Calculated properties

* LiAuS₂ (Pnnm, orthorhombic): GGA-PBEsol (remark: without LO-TO splitting) highest phonon wavenumber at q = 0 (without LO–TO splitting) 327 cm-1
* zirconium(IV) molybdate, ultrathin sheet: LAK conduction band minimum below the vacuum level 5.42 eV
* AuBe5-type ZrNi₅, -1.2% equibiaxial strain in (111): LDA (remark: doubtful) magnetic moment per atom 0.10 μB per atom
* zinc monoxide (P6₃/mmc, hexagonal): PBE+D3(BJ) energy relative to zinc blende 259.1 meV per atom